Calculated properties

We ran r²SCAN+rVV10 shifted to the HSE06 gap on rubidium potassium thallium chloride (RbKTlCl$_{3}$) (P2$_{1}$/m, No. 11) and found that its n(0) is 1.74, its electronic contribution to the dielectric constant is 3.03, its index of refraction n for 589 nm light is 1.78, its double refraction at long wavelengths is 0.034, its Δn at 589 nm is 0.033 and its Abbe number V$_{d}$ is 25.

When the La-Pd-Zn-Al compound La$_{2}$Pd$_{3}$ZnAl$_{4}$ (P-4m2, No. 115) is calculated with r2SCAN (remark: metallic, and in good metals electrons carry most of the heat), the K/G is 4.77, the speed of sound (longitudinal) is 4.38 km s⁻¹, the transverse acoustic velocity is 1.77 km s⁻¹, the average speed of sound is 2.01 km s⁻¹, the Debye characteristic temperature is 221 K and the lower limit of lattice thermal conductivity is 0.60 W/(m·K).

We ran r²SCAN+U on ZnVO3 (Pnma) and found that its atomic volume is 10 A^3/atom.

We ran r²SCAN+rVV10 on Bi$_{2}$Se$_{2}$Cl$_{7}$ (P4/n, No. 85) and found that its mean Bader charge on bismuth atoms is 1.76 e, its mean Bader charge on selenium atoms is 0.34 e and its mean Bader charge on chlorine atoms is -0.60 e.

When lanthanum cobalt iridium phosphide (La$_{2}$CoIr$_{4}$P$_{3}$) (P-4m2, No. 115) is calculated with r2SCAN, the bulk modulus is 187 GPa.

When RbBa(CO$_{3}$)F (P-6m2, No. 187) is calculated with r²SCAN + spin-orbit coupling, the r2SCAN gap with SOC is 4.57 eV.

When CuAg2CeCl8 (No. 2) is calculated with r²SCAN+rVV10, the energy above the convex hull is 42 meV per atom, the cohesion energy is 3.46 eV atom⁻¹ and the density ρ is 4.05 g/cm3.

When Y2AuAl2 (P4/mbm) is calculated with r2SCAN, the Y 4d PDOS per atom integrated over occupied states is 2.1, the barycentre of the filled part of the Y 4d band referenced to the Fermi energy is -1.53 eV, the Au 5d PDOS per atom integrated over occupied states is 9.5, the barycentre of the filled part of the Au 5d band referenced to the Fermi energy is -4.85 eV, the Al 3p PDOS per atom integrated over occupied states is 2.4 and the barycentre of the filled part of the Al 3p band referenced to the Fermi energy is -2.19 eV.